Simulation summary

bare (0001) surface of α-quartz SiO<sub>2</sub>, capped by siloxane (Si–O–Si) bridges, etch step (*O)3SiF + H2O(g) → (*O)2SiF(OH) + *OH (H2O breaking the Si-O back bond; once the site has reacted with 1 HF), 1.44 nm² cell / r²SCAN+rVV10 / Si-O distance at the transition state (a bond that the reaction forms) 1.77 Å / O-H distance at the transition state (a bond that the reaction forms) 1.27 Å / oxygen–hydrogen separation in the transition state for the bond that breaks 1.16 Å / silicon–oxygen separation in the transition state for the bond that breaks 1.92 Å / TS imag. freq. (lower limit) 951 cm⁻¹